Formula, Symmetry, System, Functional, Result
trigonal Mg2Ga2S5, P-3m1, -, BEEF-vdW, enthalpy of formation -1.1 eV atom⁻¹
orthorhombic Li7Cu, Fmmm, at the lattice parameters of Au7Cu, MACE-MPA-0 (machine-learned potential), K0 20 GPa
tetragonal Sc2TiCu, P4/mmm, -, vdW-DF3-opt2, electronic density of states near the Fermi level (within about 0.2 eV) 1.107 states/eV per atom; Fermi velocity averaged over the Fermi surface 2.516 10⁵ m/s
tetragonal Ag2NiSn, P4/nmm, -, r2SCAN, K0 106 GPa